Relaxed structures from a DFT study of the ligand transfer F* + NbCl5 → Cl* + NbFCl4, which hands Cl to a top Ga atom (originally bonded to 3 F and 2 O) on fluorinated β-Ga2O3(010), with 11.6 F per nm²

They can include metastable forms and reference structures, such as a clean host or a free molecule. Learned potentials proposed many of the starting structures, and made any amorphous part.

A slab (Cl5F32Ga48NbO56), relaxed in r2SCAN+rVV10 with the first 48 atoms held:
142
Lattice="11.595 0 0 -2.9132 11.8541 0 0 0 27.5" pbc="T T F"
F 0.421 1.846 6.002
F 6.207 1.847 6.006
F 2.45 10.017 6.001
F 8.243 10.016 6
F 1.438 5.93 6.186
F 7.235 5.929 6.186
F 4.337 5.929 6.371
F 10.134 5.93 6.371
Ga 0.072 5.023 7.224
Ga 5.868 5.022 7.224
Ga 2.802 6.839 7.224
Ga 8.6 6.838 7.224
F 1.545 0.019 7.572
F 7.342 0.02 7.572
Ga 1.18 1.976 7.566
Ga 6.975 1.976 7.567
O 1.456 3.825 7.609
F 4.438 3.794 7.647
O 7.253 3.825 7.608
F 10.237 3.793 7.646
O 1.418 8.035 7.608
O 7.216 8.034 7.609
F -1.565 8.067 7.646
F 4.232 8.066 7.645
Ga 1.692 9.885 7.566
Ga 7.489 9.884 7.566
F 1.327 11.842 7.574
F 7.126 11.844 7.573
O 0.003 5.939 8.832
O 2.871 5.923 8.832
O 5.801 5.938 8.832
O 8.669 5.922 8.832
O 2.711 2.022 8.922
O 8.508 2.022 8.923
Ga 2.882 4.02 8.894
Ga 8.68 4.019 8.893
Ga -0.009 7.841 8.893
Ga 5.79 7.84 8.894
O 0.161 9.838 8.921
O 5.959 9.839 8.92
Ga 4.268 1.071 9.055
Ga 10.066 1.071 9.054
O 0.104 1.823 9.086
O 5.9 1.823 9.087
O 2.77 10.037 9.085
O 8.567 10.038 9.085
Ga -1.396 10.79 9.053
Ga 4.402 10.79 9.053
Ga -0.039 4.849 10.321
Ga 5.765 4.85 10.324
Ga 2.907 7.01 10.324
Ga 8.705 7.015 10.317
O 4.156 3.977 10.38
O 9.954 3.964 10.374
O -1.283 7.891 10.375
O 4.514 7.885 10.378
O 7.334 3.844 10.471
O 1.539 3.856 10.468
O 1.337 8.013 10.469
O 7.129 8.009 10.467
O 4.263 0.061 10.587
O 10.059 0.059 10.583
Ga 7.137 1.848 10.567
Ga 1.345 1.861 10.554
Ga 1.542 10.004 10.565
Ga 7.323 10 10.556
O -1.392 11.802 10.585
O 4.402 11.788 10.606
Ga 2.979 4.089 11.894
Ga 8.775 4.07 11.89
O 0.065 5.873 11.861
O 5.864 5.866 11.871
O 2.812 6.003 11.874
O 8.613 5.983 11.851
Ga -0.105 7.785 11.89
Ga 5.681 7.783 11.897
O 2.788 2.094 11.972
O 8.58 2.082 11.989
O 0.085 9.773 11.978
O 5.877 9.775 11.977
Ga 4.357 1.087 12.127
Ga 10.156 1.087 12.117
O 0.162 1.973 12.065
O 5.97 1.953 12.086
O 2.709 9.894 12.085
O 8.5 9.891 12.069
Ga -1.49 10.771 12.12
Ga 4.31 10.788 12.178
O 4.202 4.134 13.393
O 10.01 4.126 13.372
Ga 0.052 4.867 13.396
Ga 5.843 4.862 13.407
Ga 2.836 7.021 13.409
Ga 8.635 6.988 13.381
O -1.336 7.745 13.375
O 4.494 7.705 13.418
Ga 1.436 1.907 13.534
O 1.601 3.905 13.525
O 7.401 3.92 13.537
O 7.082 7.937 13.503
O 1.263 7.95 13.536
Ga 7.219 9.955 13.541
O 1.442 0.01 13.603
O 4.301 0.003 13.611
O 10.127 0 13.603
Ga 7.233 1.895 13.582
Ga 1.42 9.959 13.558
O 4.328 11.848 13.699
O 2.857 2.097 14.81
O 8.67 2.121 14.837
F -0.114 2.153 14.804
F 5.67 2.173 14.782
F 2.923 9.738 14.799
O 5.767 9.738 14.78
F 8.766 9.718 14.802
O -0.018 9.76 14.833
Ga 3.1 3.946 14.89
Ga 8.924 3.965 14.882
F 0.061 5.933 14.886
F 2.713 5.901 14.862
F 5.855 5.933 14.928
F 8.567 5.934 14.88
Ga -0.25 7.907 14.887
Ga 5.661 7.889 14.901
Ga 4.239 0.916 15.224
Ga 10.062 0.923 15.205
Ga -1.397 10.957 15.215
Ga 4.396 10.91 15.34
F 0.015 0.009 16.07
F 5.695 0.071 16.1
F 4.181 7.626 16.216
F 2.854 0.013 16.265
F 8.791 0.02 16.255
F 9.606 4.121 16.482
F -0.883 7.766 16.51
Cl 3.852 4.059 16.899
Cl 6.78 7.999 17.035
F 4.336 10.022 17.067
Nb 4.518 8.282 18.1
Cl 2.278 8.361 18.413
Cl 4.808 6.312 19.155
Cl 5.375 9.578 19.741

A slab (Cl5F32Ga48NbO56), relaxed in r2SCAN+rVV10 with the first 48 atoms held:
142
Lattice="11.595 0 0 -2.9132 11.8541 0 0 0 27.5" pbc="T T F"
F 0.421 1.846 6.002
F 6.207 1.847 6.006
F 2.45 10.017 6.001
F 8.243 10.016 6
F 1.438 5.93 6.186
F 7.235 5.929 6.186
F 4.337 5.929 6.371
F 10.134 5.93 6.371
Ga 0.072 5.023 7.224
Ga 5.868 5.022 7.224
Ga 2.802 6.839 7.224
Ga 8.6 6.838 7.224
F 1.545 0.019 7.572
F 7.342 0.02 7.572
Ga 1.18 1.976 7.566
Ga 6.975 1.976 7.567
O 1.456 3.825 7.609
F 4.438 3.794 7.647
O 7.253 3.825 7.608
F 10.237 3.793 7.646
O 1.418 8.035 7.608
O 7.216 8.034 7.609
F -1.565 8.067 7.646
F 4.232 8.066 7.645
Ga 1.692 9.885 7.566
Ga 7.489 9.884 7.566
F 1.327 11.842 7.574
F 7.126 11.844 7.573
O 0.003 5.939 8.832
O 2.871 5.923 8.832
O 5.801 5.938 8.832
O 8.669 5.922 8.832
O 2.711 2.022 8.922
O 8.508 2.022 8.923
Ga 2.882 4.02 8.894
Ga 8.68 4.019 8.893
Ga -0.009 7.841 8.893
Ga 5.79 7.84 8.894
O 0.161 9.838 8.921
O 5.959 9.839 8.92
Ga 4.268 1.071 9.055
Ga 10.066 1.071 9.054
O 0.104 1.823 9.086
O 5.9 1.823 9.087
O 2.77 10.037 9.085
O 8.567 10.038 9.085
Ga -1.396 10.79 9.053
Ga 4.402 10.79 9.053
Ga 5.766 4.845 10.319
Ga -0.038 4.851 10.324
Ga 2.903 7.014 10.316
Ga 8.707 7.011 10.32
O 4.158 3.971 10.379
O 9.954 3.965 10.375
O -1.285 7.891 10.374
O 4.51 7.892 10.367
O 7.333 3.84 10.473
O 1.538 3.854 10.469
O 1.335 8.016 10.468
O 7.131 8.012 10.466
O 4.259 0.064 10.586
O 10.063 0.06 10.586
Ga 7.14 1.844 10.568
Ga 1.343 1.861 10.557
Ga 1.537 10.008 10.564
Ga 7.328 10.006 10.562
O -1.395 11.803 10.586
O 4.407 11.785 10.608
Ga 2.982 4.085 11.895
Ga 8.78 4.063 11.894
O 0.065 5.877 11.863
O 5.859 5.868 11.863
O 2.809 5.996 11.859
O 8.606 5.979 11.853
Ga -0.111 7.792 11.892
Ga 5.686 7.784 11.867
O 2.789 2.097 11.978
O 8.586 2.074 11.992
O 0.081 9.779 11.978
O 5.879 9.774 11.998
Ga 4.357 1.085 12.129
Ga 10.161 1.081 12.127
O 5.979 1.935 12.091
O 0.166 1.973 12.073
O 2.702 9.905 12.08
O 8.501 9.895 12.075
Ga -1.489 10.779 12.126
Ga 4.306 10.787 12.182
O 4.209 4.141 13.39
O 10.02 4.13 13.373
Ga 5.859 4.845 13.39
Ga 0.057 4.879 13.404
Ga 2.803 7.016 13.384
Ga 8.633 6.978 13.389
O -1.344 7.745 13.371
O 4.449 7.741 13.358
Ga 1.438 1.915 13.547
O 1.612 3.924 13.538
O 7.415 3.91 13.528
O 7.076 7.933 13.498
O 1.247 7.955 13.521
O 1.443 0.013 13.613
O 4.298 0.005 13.613
Ga 7.239 1.878 13.591
Ga 1.423 9.961 13.563
Ga 7.232 9.951 13.56
O 7.212 11.848 13.615
O 4.349 11.823 13.721
O 2.86 2.116 14.819
O 8.677 2.116 14.841
F -0.11 2.151 14.805
F 5.675 2.18 14.763
Ga 5.592 7.886 14.802
F 2.958 9.719 14.767
F 8.776 9.714 14.801
O -0.007 9.759 14.845
Ga 3.121 3.964 14.901
Ga 8.939 3.958 14.884
F 2.783 5.947 14.871
F 8.569 5.919 14.883
F 0.094 5.954 14.893
F 5.903 5.962 14.88
Ga -0.269 7.915 14.895
O 5.832 9.703 14.88
Ga 4.23 0.925 15.226
Ga 10.066 0.917 15.22
Ga -1.395 10.954 15.225
Ga 4.409 10.891 15.371
F 0.006 0.005 16.074
F 5.659 0.087 16.086
F 2.832 0.023 16.265
F 8.782 0.021 16.267
F 4.7 7.59 16.397
F -1.083 7.773 16.436
F 9.661 4.108 16.466
Cl 3.911 4.099 16.889
F 4.163 10.102 17.081
Cl 2.089 8.054 17.528
Cl 6.523 8.85 18.248
Nb 4.243 8.451 18.296
Cl 4.437 6.476 19.37
Cl 3.72 9.753 20.058

A slab (ClF31Ga48O56), relaxed in r2SCAN+rVV10 with the first 48 atoms held:
136
Lattice="11.595 0 0 -2.9132 11.8541 0 0 0 27.5" pbc="T T F"
F 0.421 1.846 6.002
F 6.207 1.847 6.006
F 2.45 10.017 6.001
F 8.243 10.016 6
F 1.438 5.93 6.186
F 7.235 5.929 6.186
F 4.337 5.929 6.371
F 10.134 5.93 6.371
Ga 0.072 5.023 7.224
Ga 5.868 5.022 7.224
Ga 2.802 6.839 7.224
Ga 8.6 6.838 7.224
F 1.545 0.019 7.572
F 7.342 0.02 7.572
Ga 1.18 1.976 7.566
Ga 6.975 1.976 7.567
O 1.456 3.825 7.609
F 4.438 3.794 7.647
O 7.253 3.825 7.608
F 10.237 3.793 7.646
O 1.418 8.035 7.608
O 7.216 8.034 7.609
F -1.565 8.067 7.646
F 4.232 8.066 7.645
Ga 1.692 9.885 7.566
Ga 7.489 9.884 7.566
F 1.327 11.842 7.574
F 7.126 11.844 7.573
O 0.003 5.939 8.832
O 2.871 5.923 8.832
O 5.801 5.938 8.832
O 8.669 5.922 8.832
O 2.711 2.022 8.922
O 8.508 2.022 8.923
Ga 2.882 4.02 8.894
Ga 8.68 4.019 8.893
Ga -0.009 7.841 8.893
Ga 5.79 7.84 8.894
O 0.161 9.838 8.921
O 5.959 9.839 8.92
Ga 4.268 1.071 9.055
Ga 10.066 1.071 9.054
O 0.104 1.823 9.086
O 5.9 1.823 9.087
O 2.77 10.037 9.085
O 8.567 10.038 9.085
Ga -1.396 10.79 9.053
Ga 4.402 10.79 9.053
Ga -0.043 4.844 10.321
Ga 5.765 4.846 10.33
Ga 2.897 7.012 10.315
Ga 8.71 7.014 10.311
O 4.156 3.975 10.389
O 9.952 3.951 10.374
O -1.285 7.891 10.371
O 4.505 7.888 10.356
O 7.325 3.83 10.48
O 1.539 3.857 10.469
O 1.333 8.014 10.462
O 7.132 8.013 10.451
O 4.255 0.071 10.589
O 10.062 0.069 10.589
Ga 7.134 1.833 10.58
Ga 1.341 1.869 10.561
Ga 1.536 10.013 10.561
Ga 7.323 10.017 10.554
O -1.394 11.813 10.581
O 4.408 11.777 10.621
O 8.598 5.957 11.824
Ga 5.694 7.786 11.831
Ga 8.771 4.048 11.892
Ga 2.98 4.09 11.906
O 0.056 5.866 11.86
O 5.848 5.866 11.886
O 2.807 6 11.862
Ga -0.104 7.787 11.886
O 2.787 2.109 11.989
O 8.575 2.076 12.012
O 0.077 9.781 11.964
O 5.879 9.776 11.997
Ga 4.347 1.083 12.138
Ga 10.159 1.092 12.13
O 5.985 1.907 12.117
O 0.163 1.988 12.078
O 2.698 9.908 12.067
O 8.51 9.903 12.052
Ga -1.482 10.789 12.12
Ga 4.3 10.789 12.217
O -1.356 7.739 13.349
O 4.438 7.759 13.332
O 4.196 4.169 13.423
O 9.989 4.156 13.384
Ga 0.042 4.877 13.407
Ga 5.84 4.874 13.436
Ga 8.647 6.938 13.361
Ga 2.786 7.032 13.379
O 7.097 7.909 13.407
O 1.217 7.945 13.49
Ga 7.266 9.964 13.532
O 1.431 0.016 13.61
O 4.272 0.006 13.617
Ga 7.217 1.831 13.639
Ga 1.429 1.916 13.563
O 1.603 3.933 13.557
O 7.376 3.923 13.577
Ga 1.412 9.964 13.554
O 7.207 11.85 13.609
O 4.347 11.767 13.796
Ga 5.665 7.918 14.676
F 2.909 9.66 14.704
F -0.131 2.142 14.805
O 2.853 2.118 14.832
O 8.666 2.112 14.846
F 5.662 2.158 14.788
F 8.781 9.692 14.77
O -0.025 9.756 14.827
Ga 3.097 3.968 14.927
Ga 8.904 3.955 14.894
F 8.499 5.94 14.882
F 0.08 5.96 14.888
F 2.788 5.996 14.883
Ga -0.297 7.918 14.878
O 5.913 9.668 14.895
F 5.788 6.08 14.989
Ga 4.208 0.903 15.248
Ga 10.044 0.897 15.23
Ga -1.409 10.949 15.223
Ga 4.375 10.802 15.485
F 5.589 0.046 16.119
F 8.677 11.835 16.06
F 2.789 0.018 16.27
F 8.802 -0.001 16.277
F -1.095 7.771 16.422
F 9.624 4.147 16.467
Cl 3.897 4.153 16.899
F 4.216 9.801 16.923
